Calculated properties

Compound; Symmetry; Case; Theory; Result; observed
CdI2-type SiS2; -; temperature: 600, bands: hse06, doping: 19; Boltzmann transport at a constant relaxation time (r2SCAN's bands fitted to HSE06's, with spin-orbit coupling); "thermopower at n = 10¹⁹ cm⁻³ and T = 600 K within the constant scattering time approximation -455 μV/K; conductivity mass of electrons (n = 10¹⁹ cm⁻³, T = 600 K) 0.37 mₑ; electron Fermi-surface complexity factor (carrier density 10¹⁹ cm⁻³, T = 600 K) 9.9; maximum n-type power factor at 600 K (τ = 10 fs) 63.9 μW/(cm K²); maximum n-type power factor along the best axis at 600 K (τ = 10 fs) 92.5 μW/(cm K²); best-to-worst-axis S²σ ratio at 600 K, at the electron concentration that maximises the best-axis S²σ 13.9"; -
GaRhHf; No. 62; -; r2SCAN+rVV10; cell volume per atom 16.5 Å3/atom; -
YScB2O6; No. 148; -; HSE06 hybrid DFT; "computed direct band gap 6.61 eV; bandgap calculated with spin–orbit coupling (SOC) 6.61 eV"; -
Hg2Mg3Se5; No. 5; -; r2SCAN meta-GGA; high-frequency dielectric constant ε∞ (r2SCAN) 5.94; -
delta-SnAu(11-24) surface; No. 194; -; r2SCAN meta-GGA; specific surface energy 0.71 J m-2; -
RhMoTi3; No. 63; -; r2SCAN meta-GGA; formation energy per atom -0.45 eV per atom; -
Al10MgO16; No. 160; -; HSE06 hybrid DFT; computed band gap 6.59 eV; -
BiSc2Se; No. 166; -; r2SCAN meta-GGA; "middle principal plasma frequency normalised by the highest 1; solar absorptance of a flat surface 56 %; visible light transmission (VLT) at 10 nm film thickness 35 %; plasmonic FOM (−Re ε/Im ε) at 633 nm 0.00; R(633 nm) 38 %; polarization contrast in reflectance at 633 nm 9 points"; -
tetragonal β-Bi2O3; -; -; a photodiode's simulation (drift-diffusion, with HSE06's gap and AMSET on r2SCAN's bands); "photodiode f_3dB 2.47 GHz; bandwidth-efficiency product 2.47 GHz; J_sat 534.6 A/cm²; quantum efficiency under 355 nm illumination 100 %"; -
Ba2P7Br; No. 11; -; r2SCAN+rVV10; formation energy per atom -0.94 eV per atom; -
CdHo2Te4; No. 227; temperature: 300; HSE06 hybrid DFT; c-axis lattice thermal conductivity at room temperature from the Boltzmann transport equation with HSE06 2.08 W/(m·K); -
CaHgC2O6; No. 148; -; r2SCAN meta-GGA; cell volume per atom 12.3 Å3/atom; -
orthorhombic ZnGeN2; No. 33; -; HSE06 hybrid DFT; "computed direct band gap 3.25 eV; bandgap calculated with spin–orbit coupling (SOC) 3.25 eV"; band gap = 3.3 eV (orthorhombic), band gap = 3.4 eV (photoluminescence)
CdSiP2 chalcopyrite; -; -; TASK; computed offset of the lowest direct gap above the band gap from the TASK meta-GGA 0.00 eV; -
SrGeO3; P-1; -; r2SCAN meta-GGA; "volumetric mass density 4.57 g/cm^3; E_compound − E_competing phases -36 meV atom⁻¹; cohesive energy of the solid 5.36 eV per atom"; SrGeO3 (triclinic, P-1): density = 4.47 g/cm³ (direct density measurement)
LiNbO3-type ZnGeO3; R3c; -; a model fitted to full electron-phonon transport (PBEsol, on bands fitted to HSE06's); peak directionally averaged thermoelectric power factor for electrons, predicted by a model fit to full matrix elements 4.2 μW/(cm K²); -